First-principles data

WSi2 (I4/mmm), solute Y atoms, rich limits from the elemental reference phases or the onset of spontaneous vacancy formation, neglecting secondary compound phases
functional: optB86b-vdW on r2SCAN geometries
remark: the same calculation in r2SCAN missed its lab check; may not be converged with the cell's size; this route is in doubt
equilibrium activation energy Q for diffusion via W vacancies in the W-rich limit, measured from its lowest-energy site: 8.44 eV
equilibrium activation energy for diffusion by the W vacancy mechanism, relative to its most stable site (Si-rich limit): 7.52 eV

low-density amorphous InGaZnO4 (5.53 g/cm³) with one O atom replaced by F, averaged over sites
functional: DFT-HSE06
remark: a learned potential made the glass; not checked against measurements; a lower hop is often missed; one hop doesn't show how mobile it is; the sites that gave a value needn't be typical
lowest E_m for one F hop, q = +1: 1.44 eV

amorphous gallium-zinc oxide (2:1 Ga:Zn), nearest metal to an H on metal at an O vacancy holding two H (charge +2)
functional: HSE06 ΔSCF on r2SCAN geometries
remark: not checked against measurements; a learned potential made the glass; most sites include a lasting rearrangement of the glass
1-sigma scatter of the Ga 2p core-electron binding energy shift (ΔCEBE) across 7 sites where the atom concerned is gallium: 0.33 eV

oxygen-vacancy–hydrogen complex near the interface of an amorphous HfO2 film on amorphous SiO2, 5.5 Å from interface 1 on the amorphous HfO2 side
functional: DFT-HSE06
remark: one site in one model; the passivant doesn't stay bonded at the defect
total spin magnetic moment (q = +3): 0.00 Bohr magnetons
length of the shortest bond formed by the H atom, with O, charge state +3: 1.013 Å
IAO charge of the H atom, charge state +3: 0.36 e

clean Cu2O(111), C atom (in C8H21N2Si; bonded to 3 H and C; one of 4 alike) of reacted SiH2(NEt2)2 (split into C8H21N2Si (on Cu and O) and H (on Cu)), surface concentration Γ = 0.81 nm⁻²
functional: PBEsol ΔSCF on r2SCAN+rVV10 geometries
remark: not checked against measurements; another termination may be more stable; the surface is metastable, as it has a lower form; includes a rearrangement of the slab; other products may be lower
C 1s binding energy shift vs. C bonded to 3 H and C in gas-phase BDEAS: 0.26 eV

NbC (Fm-3m), stretched along [111], otherwise unconstrained
functional: DFT-r2SCAN
dilatation at 1% applied strain in tension: 0.5 %
dilatation at 2.5% applied strain in tension: 1.3 %
dilatation at 5% applied strain in tension: 2.6 %
dilatation at 7.5% applied strain in tension: 4.0 %
dilatation at 10% applied strain in tension: 5.3 %

amorphous SiO_x (x = 1.75) in a supercell of composition Si40O70, one HF molecule
functional: r2SCAN on r2SCAN+rVV10 geometries
remark: not checked against measurements; the glass is a bond-switching model; in some cells one of the path's saddles is unconfirmed, so the barrier may be too low
median of E_TS − E_gas for permeation over 5 cells (TS: highest point of the easiest path through the glass, gas: free-gas reference state): 0.22 eV
activation energy for diffusion, from the most stable site to the top of the easiest path through the glass (median of 5 cells): 0.57 eV

ZrO2 in space group Pca2₁ (No. 29), (101)-oriented film under +3% epitaxial (biaxial) strain, coherent switching in which polar and spacer layers interchange
functional: DFT-PBEsol
remark: the same calculation in r2SCAN+rVV10 missed its lab check; real films switch at far lower fields
intrinsic coercive field for forward switching, from the steepest slope of the energy path: 5.0 MV/cm
ideal coercive field from the steepest point of the switching energy profile, backward: 4.9 MV/cm